formula	system	functional	remark	stable charge state q for E$_F$ anywhere in the GaN band gap [e]
substitutional Zn at the Ga dangling-bond site (three N neighbours) near the interface between SiO$_2$ and the polar faces of GaN	d = 0.6 Å into GaN, interface 1: Ga-polar GaN(0001)/SiO$_2$	HISS	one site in one model; shallow levels aren't counted	0.00